{"formula": "amorphous Al₂O₃ with 7.2 OH per 100 Å² of surface", "case": "reaction [C6H6N]* + MoO2Br2 → Br* + [C6H6N]MoO2Br at a full inhibitor layer of aniline (bound by aniline + OH* → C6H6N* + H2O; 4.5 per nm²), 1.11 nm² surface unit cell, gas-phase pressure of 10 Pa", "xc": "transition-state theory on r²SCAN+rVV10", "remark": "not checked against measurements; from a constrained structure, not a true saddle; one patch of a glass that a learned potential made; the slab has a lower form; the top may be a constrained point on the way into the layer; with estimated vibrations", "activation energy of the reaction from the adsorbed state, from the local Arrhenius slope at 400 °C [eV]": 1.47, "log10 of the attempt frequency for reaction from the adsorbed state in s⁻¹ at 400 °C": 12.2, "common logarithm of the forward reaction rate coefficient (per second, from the adsorbed state) at 400 °C": 1.2, "log10 of the reactive sticking probability at 400 °C": -14.5}
{"formula": "adsorbed SiCH₃ on the Mo–Si-terminated t-MoSi₂(110) surface (t = tetragonal)", "xc": "optB88-vdW//rev-vdW-DF2", "remark": "the same calculation in rev-vdW-DF2 missed its lab check", "energy of formation from CH₄(g), SiH₄(g) and H₂(g) [eV]": -0.45}
{"formula": "B20 AlPt", "sg": "P2₁3", "case": "relaxed using the r2SCAN functional", "xc": "PBEsol + Boltzmann transport with a constant mean free path", "remark": "the same calculation in r2SCAN missed its lab check", "Hall carrier density at 295 K from the absolute value of the average Hall coefficient [×10²² cm⁻³]": 0.398, "Hall mobility per nm of mean free path at 295 K [cm2/V·s]": 4.33}
{"formula": "Zn_Mo in the outermost atomic layer of Mo(100)", "xc": "rev-vdW-DF2", "height of the zinc atom over the uppermost atoms of the pristine surface [Å]": 0.13, "Zn displacement from the ideal lattice site [Å]": 0.25, "nearest-neighbor Zn–Mo distance [Å]": 2.74, "atoms-in-molecules (AIM) charge of zinc [e]": -0.16, "maximum host-atom displacement Δr_max [Å]": 0.25}